{"compound": "[Co(C9H6NO)(H2O)4]+ in aqueous media", "system": "octahedral, quartet, ligand bound by 1 phenolic O and 1 ring N; ligand, in any protonation state: 8-hydroxyquinolinate", "method": "ωB97M-V/SMD//B3LYP-D4 with 12 explicit outer waters", "total IAO charge of the explicit outer hydration shell [e]": 0.17}
{"compound": "[WO2(C6H5O3)(OH)2]⁻ anion in water", "system": "octahedral, singlet, ligand bound by 1 carbonyl O and 1 phenolic O; ligand, in any protonation state: maltolate", "method": "ωB97M-V/SMD//B3LYP-D4 with 12 explicit outer waters", "total IAO charge of the explicit outer hydration shell [e]": -0.34}
{"compound": "aqueous [Cr(C4H5O6)(H2O)4]²⁺", "system": "octahedral, quartet, ligand bound by 1 alcohol OH and 1 carboxyl O, protonated at alcohol O, carboxyl O and coordinated alcohol O; ligand, in any protonation state: L-tartrate", "method": "ωB97M-V/SMD//B3LYP-D4 with 12 explicit outer waters", "total IAO charge of the explicit outer hydration shell [e]": 0.79}
{"compound": "[Au(C3H4N2)2]+ in aqueous media", "system": "linear, singlet, ligand bound by 2 ring N, protonated at ring N ×2; ligand, in any protonation state: imidazole", "method": "ωB97M-V/SMD//B3LYP-D4 with 12 explicit outer waters", "total IAO charge of the explicit outer hydration shell [e]": 0.12}
{"compound": "[Cd(SO4)(OH)(H2O)3]⁻ anion in water", "system": "trigonal bipyramidal, singlet, ligand bound by 1 sulfuryl O; ligand, in any protonation state: sulfate", "method": "ωB97M-V/SMD//B3LYP-D4 with 12 explicit outer waters", "total IAO charge of the explicit outer hydration shell [e]": -0.16}
{"compound": "Bi(C2H8N2)(OH)(H2O)4²⁺ (aq)", "system": "pentagonal bipyramidal, singlet, ligand bound by 2 amine N; ligand, in any protonation state: ethylenediamine", "method": "ωB97M-V/SMD//B3LYP-D4 with 12 explicit outer waters", "total IAO charge of the explicit outer hydration shell [e]": 0.27}
{"compound": "neutral complex [TiCl2(OH)(H2O)3] in water", "system": "doublet state, octahedral geometry", "method": "ωB97M-V/SMD//B3LYP-D4 with 12 explicit outer waters", "total IAO charge of the explicit outer hydration shell [e]": 0.23}
{"compound": "aqueous [Pt(C2O4)(OH)2(H2O)2]", "system": "octahedral, singlet, ligand bound by 2 carboxyl O; ligand, in any protonation state: oxalate", "method": "ωB97M-V/SMD//B3LYP-D4 with 12 explicit outer waters", "total IAO charge of the explicit outer hydration shell [e]": 0.27}
{"compound": "aqueous [Pb(C2H5O7P2)(H2O)3]⁻", "system": "roughly square pyramidal, singlet, ligand bound by 2 phosphoryl O, protonated at alcohol O and phosphoryl O; ligand, in any protonation state: 1-hydroxyethane-1,1-diphosphonate", "method": "ωB97M-V/SMD//B3LYP-D4 with 12 explicit outer waters", "total IAO charge of the explicit outer hydration shell [e]": -0.23}